DFT results

formula & case & theory & remark & adsorption energy of the reactant in the initial state, negative when bound [eV] & product energy with respect to the separated reactants [eV] \\
\hline
(111) surface of silicon with one H atop every top-layer Si atom & etch step H2O2(g) → H2O (near the surface, with no covalent bond to it) + O (on its neighbour Si and the site's own Si), with the surface's Si-Si (the named bond) parted (the first reaction of H2O2 near the Si-Si back bond of (*Si)3SiH), 1.15 nm² surface cell & RPBE//r²SCAN+rVV10 & not checked against measurements & 0.16 & -3.65 \\
bare iridium (111) facet & etch step NF3(g) → F (on 1 Ir) + NF2 (on 1 Ir) (NF3 breaking its N-F bond), 1.02 nm² surface cell & rev-vdW-DF2//r²SCAN+rVV10 & not checked against measurements & -0.25 & -1.85 \\